Calculated properties

## Co₂₁Sn₂B₆ (space group #225)
r2SCAN results
formation enthalpy: -0.08 eV/atom

## PbCd₆O₈ (space group #225)
r2SCAN results
formation enthalpy: -1.19 eV/atom

## MgGaAlTe₄ (space group #82)
r2SCAN+rVV10 results
formation enthalpy: -0.63 eV/atom

## Sb₂OSe₂ (space group #129)
HSE06+D3 results
formation enthalpy: -0.53 eV/atom